Computed values

## orthorhombic WNi3(100) surface [Pmmn], no spin
r²SCAN results
γ_surf: 2.64 J/m^2

## rhombohedral GeAs2Se4 [R-3m]
r²SCAN results
r2SCAN high-frequency relative permittivity: 31.75

## Y5Si4 [Cmce], (010) surface
r²SCAN results
work function: 2.92 eV

## tetragonal TaNi5Zn2 [I4/mmm]
r²SCAN results
net magnetic moment μ: 0.00 μ_B/atom

## tetragonal Ag2CuSbTe4 [I-42m], compare: mixture
LDA results
LDA-calculated energy gap: 0.00 eV

## CeTc4P2 [Cmmm]
r²SCAN results
density: 8.87 g/cc
formation energy with respect to competing phases: -67 meV atom⁻¹
cohesive energy: 5.91 eV/atom
electronic density of states at the Fermi level N(EF): 0.78 per eV per atom

## AgZn2GaSe4 [I-42m], (001) surface
r²SCAN results
γ_surf: 0.46 J/m^2

## monoclinic double perovskite Sr2ScNbO6
r²SCAN results
formation energy: -3.42 eV/atom

## orthorhombic Ti3Si4 [Cmcm]
r²SCAN results
G: 85 GPa
Young's modulus E: 212 GPa

## tetragonal FePt4 [I4/m]
r²SCAN results
average formation energy E_f for a vacancy set: 1.03 eV

## CaCu3Ru4O12 [Im-3]
r²SCAN results
formation energy: -1.28 eV/atom

## Cs3As2Cl9 [P-3m1]
r²SCAN+rVV10 results
Wulff shape elongation: 1
flatness of the equilibrium crystal habit: 1.3
surface area fraction of the dominant form on the equilibrium crystal shape: 43 %
surface energy weighted by Wulff facet area fractions: 0.20 J/m^2
formation energy ΔEf for a 5 nm crystallite: -1.558 eV/atom
A({0001})/A_total from the Wulff construction: 34.7 %

## tetragonal NbNi2B2 [I4/mmm]
r²SCAN results
remark: the magnetic order is undecided
net magnetic moment μ: 0.00 μ_B/atom

## orthorhombic MgAlSi [Pnma]
r²SCAN results
density: 2.51 g/cc
formation energy with respect to competing phases: 77 meV atom⁻¹
cohesive energy: 3.35 eV/atom
electronic density of states at the Fermi level N(EF): 0.24 per eV per atom

## orthorhombic Dy2Ni2Tl [Cmmm]
r²SCAN results
remark: 4f moments left out
net magnetic moment μ: 0.00 μ_B/atom

## tetragonal Cd5TeS4(100) surface [I-4m2]
r²SCAN results
semilocal EA: 4.75 eV
ionization potential (semilocal DFT): 5.64 eV

## monoclinic Sr2LuBiO6 [P2_1/c]
r²SCAN results
net magnetic moment μ: 0.00 μ_B/atom

## triclinic Bi7TcSb24Se48 [P1]
r²SCAN+rVV10 results
atomic volume: 28.3 Å³ per atom

## orthorhombic CeSn3O8 [Immm]
HSE06 results
calculated direct band gap: 3.34 eV
calculated energy gap including spin-orbit interaction: 3.34 eV
density: 6.69 g/cc
formation energy with respect to competing phases: 101 meV atom⁻¹

## pyrite-type MgTe2 [Pa-3]
HSE06 results
net magnetic moment μ: 0.00 μ_B/atom

## Y7Mn8SbTe8O48 [P-1]
HSE06 results
formation energy: -1.97 eV/atom

## monoclinic BaHCl3 [P2_1/c]
r²SCAN+rVV10 results
bulk modulus B0: 24 GPa

## tetragonal TiNbN2 [P4/mmm]
r²SCAN results
density: 6.90 g/cc
formation energy with respect to competing phases: 119 meV atom⁻¹
cohesive energy: 6.69 eV/atom
electronic density of states at the Fermi level N(EF): 0.44 per eV per atom

## tetragonal Ru2Ge3
evGW0 results
calculated band gap: 0.90 eV
measured: band gap = 0.34 eV (tetragonal high-temperature phase, high-temperature phase, gap derived from resistivity, resistivity vs temperature)

## tetragonal Tb2Ni2Sn(201) surface [P4/mbm]
r²SCAN results
energy of oxygen adsorption with the regularized-restored SCAN (r²SCAN) functional: -1.86 eV
energy of carbon adsorption with the regularized-restored SCAN (r²SCAN) functional: 2.13 eV
difference in adsorption energies (C minus O) at the r²SCAN level: 3.99 eV

## cubic La3Ga(211) surface [Pm-3m]
r²SCAN results
γ_surf: 0.84 J/m^2

## barite-type BaMnO4
r²SCAN+rVV10 results
net magnetic moment μ: 0.17 μ_B/atom

## α-Zn2V2O7
r²SCAN results
density: 3.95 g/cc
formation energy with respect to competing phases: -20 meV atom⁻¹
cohesive energy: 5.15 eV/atom

## BeSnAsP [Cc], Cr on Sn's site
r²SCAN, against HSE06's band edges results
acceptor ionization energy ΔEA from the valence band edge: 0.65 eV
trap depth of the deepest defect level, relative to the nearest band edge: 0.65 eV
defect-related photoluminescence (PL) peak energy: 0.54 eV
classical capture barrier: 0.36 eV

## tetragonal TaVO4 [I4_1md]
r²SCAN+U results
E_f(V_O) at the surface: 4.07 eV

## hexagonal TlNi3S3 [P6_3/m]
r²SCAN results
atomic volume: 18.6 Å³ per atom

## Sn5Se7 [C2/m]
PBEsol results
atomic volume: 26.0 Å³ per atom